BaCuH3 in #36 / HSE / theoretical band-gap energy: 2.44 eV
TlBi(SeO4)2 in #148 / r²SCAN / theoretical band-gap energy: 3.76 eV
CsCuH2 in #166 / HSE / theoretical band-gap energy: 1.25 eV
Cs2HgU3S8 in #8 / HSE / theoretical band-gap energy: 1.17 eV
C20H28CoN4O12 in #2 / HSE / theoretical band-gap energy: 3.77 eV
Ba3Au3Al in #12 / r²SCAN / theoretical band-gap energy: 0.00 eV
Ca2CeHfAs4 in #10 / HSE / theoretical band-gap energy: 0.37 eV
K6ReP4 in #186 / HSE / theoretical band-gap energy: 0.00 eV